## free-standing HfO2 slab (parent phase: tetragonal P42/nmc, orientation: (001), cation layers: 7), indices based on a 3.6 × 3.6 × 5.2 Å unit cell, bare surfaces
one-shot HSE06 on r2SCAN+rVV10 orbitals and geometries results
remark: not checked against measurements; the k-mesh can miss a band edge
ionization energy averaged over both surfaces: 8.46 eV
EA (average of both surfaces): 2.98 eV
calculated VBM–CBM gap (counting any surface states): 5.48 eV

## isolated ZrO2(111) slab of 5 cation planes built from the cubic P-43m phase, at -3% biaxial strain, bare, held to its symmetry
one-shot HSE06 on r2SCAN+rVV10 orbitals and geometries results
remark: not checked against measurements; keeps its phase only while its symmetry is held; the k-mesh can miss a band edge
ionization potential (IP) on the positive-polarization side: 7.71 eV
ionisation energy at the polarisation's negative face: 8.21 eV
E_ea (positively polarised face): 2.24 eV
electron affinity χ of the negatively poled surface: 2.74 eV
calculated VBM–CBM gap (counting any surface states): 5.47 eV

## substrate-free Hf0.5Zr0.5O2 film 6 cation layers thick, cut parallel to the (-101) plane of the monoclinic P21/c crystal, alternating Hf and Zr planes, bare surfaces
r2SCAN+rVV10 results
remark: not checked against measurements; the k-mesh can miss a band edge
ionization energy averaged over both surfaces: 6.79 eV
EA (average of both surfaces): 2.20 eV
calculated VBM–CBM gap (counting any surface states): 4.59 eV